Computed values

Cd14SnSe16 (Cm, no. 8) by r²SCAN+rVV10 (remark: without LO-TO splitting) → maximum zone-center phonon frequency (no LO-TO splitting) 240 cm^-1
Pb2ZnSi2O7 (P42/mnm, no. 136) by DFT-r2SCAN (remark: without LO-TO splitting) → maximum zone-center phonon frequency (no LO-TO splitting) 1039 cm^-1
GdGaO3 (Pnma) by DFT-HSE06 (remark: without LO-TO splitting) → maximum zone-center phonon frequency (no LO-TO splitting) 685 cm^-1
Hf3SnO8 (C2/c, no. 15) by DFT-r2SCAN (remark: without LO-TO splitting) → maximum zone-center phonon frequency (no LO-TO splitting) 773 cm^-1
Sr16Ca7AlW7SbO48 (P1) by r²SCANh (remark: without LO-TO splitting) → maximum zone-center phonon frequency (no LO-TO splitting) 851 cm^-1
ZnHfTa2O8 (P-421m, no. 113) by DFT-HSE06 (remark: without LO-TO splitting) → maximum zone-center phonon frequency (no LO-TO splitting) 902 cm^-1
Sr3Al3TaSi2O14 (P321, no. 150) by DFT-HSE06 (remark: without LO-TO splitting) → maximum zone-center phonon frequency (no LO-TO splitting) 1008 cm^-1
Gd2O2(SeO4) (C2/c, no. 15) by DFT-r2SCAN (remark: without LO-TO splitting) → maximum zone-center phonon frequency (no LO-TO splitting) 882 cm^-1